Calculated properties

We ran HSE06 on Ge substituting for Al in C11b Cr2Al (I4/mmm) (1 in 9) and found that its ΔE_sub is 0.19 eV. We ran HISS on a (110) film of Ti3Sn (approximately 10 Å thick) and found that its DOS within ~0.2 eV of EF is 0.490 states/eV per atom. We ran PBEsol+DMFT on Ti2AgAl3 (Cmmm) and found that its largest local d moment surviving at long times in the paramagnet is 0.186 μB, its largest equal-time local magnetic moment of any d shell is 1.663 μB and its ratio of the quasiparticle effective mass to the band mass is 1.190. When Zn on the In site in ScZrIn (P6_3/mmc) (site fraction 1/12) is calculated with r2SCAN (remark: doubtful: the cells may differ in a second way, such as a distortion that only some of them made, so their differences needn't come from the stated change), the DOS within ~0.4 eV of EF is 1.098 states/eV per atom. When the (100) surface of RaSr2F6 (I4/mmm) (4.2 Å film) is calculated with r2SCAN, the E_vac − E_VBM is 7.15 eV. When Ti4Al3 (P6_3/m) is calculated with EAM (force field), the single-crystal elastic constant C44 is 18.53 GPa, the νH is 0.355, the vL (polycrystal) is 5.484 km/s, the polycrystalline shear wave velocity is 2.601 km/s and the Debye temperature derived from elastic moduli is 335.1 K. When a neutral Br vacancy defect (site 1 of 2) in SbBrCl3 (P1) (30-atom host supercell, chemical potentials taken from the elemental phases) is calculated with r2SCAN+D3(BJ), the defect formation enthalpy ΔHf is 1.14 eV. When MgCN2 (0 1 0) (Pnma) (4.9-Å-thick slab) is calculated with HSE06, the theoretical min. direct gap is 4.320 eV. We ran r2SCAN on K3ZnF6 (I4/m) and found that its a-axis lattice constant is 6.013 angstrom and its unit-cell edge length c is 8.950 angstrom. When Nb8C3N5 (Amm2) is calculated with PBEsol, the DOS within ~0.4 eV of EF is 0.434 states/eV per atom. When a (11-20) film of CaLa2Ir (about 8 Å thick (on the ordered crystal's own axes)) is calculated with HSE06, the theoretical E_gap is 0.00 eV. When Na2PtTe2 (1 0 0) (Cmc2_1) (7.8-Å-thick slab) is calculated with BEEF-vdW, the electron affinity (EA) is 3.60 eV. When a neutral Sn vacancy defect (site 3 of 4) in Si5GeSn4 (Imm2) (30-atom host supercell, chemical potentials taken from the elemental phases) is calculated with r2SCAN, the defect formation enthalpy ΔHf is 3.27 eV. We ran PBEsol on P on the S site in AgCuHgGeS4 (I-4) (site fraction 1/16) and found that its ΔE_sub is 1.00 eV. When La4In2O (1 0 0) (I4/mmm) (9.8-Å-thick slab) is calculated with PBEsol, the DOS within ~0.2 eV of EF is 0.979 states/eV per atom. We ran r2SCAN on MgCdCu3Ga (P6_3mc) and found that its DOS within ~0.4 eV of EF is 0.192 states/eV per atom and its mixing enthalpy with respect to P63/mmc Mg2Cu3Ga and P63/mmc Cd2Cu3Ga is -17.30 meV/atom. We ran PBEsol on the (101) surface of CuSO4 (P-42c) (7.9 Å film) (remark: doubtful: the run may have ended in a false, metastable or unconverged electronic or spin state) and found that its work function φ is 7.05 eV. When VCr3Pt12 (Im-3m) is calculated with SevenNet-l3i5 (machine-learned potential), the E_form is -0.33 eV atom⁻¹. We ran HSE06 on monoclinic BaBiO3 (C2/m) and found that its theoretical E_gap is 0.90 eV. We ran SCAN+rVV10 on a (100) film of KLiS (about 13 Å thick) and found that its E_vac − E_VBM is 4.28 eV. When WCrB2 (1 1 0) (I4_1md) (6.4-Å-thick slab) is calculated with PET-OMat-S (machine-learned potential), the specific surface energy is 2.60 J/m². When HfW2RuO8 (0 1 0) (Cmm2) (10.3-Å-thick slab) is calculated with r2SCAN+rVV10, the work function φ is 4.17 eV. We ran rev-vdW-DF2 on the (010) surface of Al2Te3 (Cc) (12.7 Å film) and found that its E_vac − E_VBM is 5.24 eV. When P on the C site (site 1 of 2) in GeSi11C2 (R3m) (site fraction 1/6) is calculated with r2SCAN, the a-axis lattice constant is 3.689 angstrom, the unit-cell edge length c is 63.41 angstrom, the average nearest-neighbor distance at the doped site is 2.244 angstrom and the volume change per atom is 1.998 %.